formula & space group & system & functional & remark & result \\
\hline
CoSi2 & Fm-3m & randomly placed P atoms on Si sites, 5.8 per 100 lattice sites, or 9% of the Si sites & PBEsol & - & smallest nearest-neighbour separation between phosphorus atoms 2.71 Å; d$_{min}$(P–Co) 2.21 Å; d$_{min}$(P–Si) 2.59 Å; smallest nearest-neighbour separation between cobalt atoms 3.48 Å; d$_{min}$(Co–Si) 2.24 Å; smallest nearest-neighbour separation between silicon atoms 2.58 Å \\
Rh (rhodium metal) & Fm$\bar{3}$m & P randomly substituted for Rh, 12.0 defects per 100 lattice sites & PBEsol & many defects may have changed form on relaxing & smallest nearest-neighbour separation between phosphorus atoms 2.79 Å; d$_{min}$(P–Rh) 2.23 Å; smallest nearest-neighbour separation between rhodium atoms 2.47 Å \\
Ti & P63/mmc & randomly placed P atoms on Ti sites, 3.1 per 100 lattice sites & PBEsol & - & smallest nearest-neighbour separation between phosphorus atoms 3.13 Å; d$_{min}$(P–Ti) 2.57 Å; smallest nearest-neighbour separation between titanium atoms 2.60 Å \\
W & Im-3m & randomly placed P atoms on W sites, 12.0 per 100 lattice sites & PBEsol & - & smallest nearest-neighbour separation between phosphorus atoms 2.69 Å; d$_{min}$(P–W) 2.38 Å; smallest nearest-neighbour separation between tungsten atoms 2.56 Å \\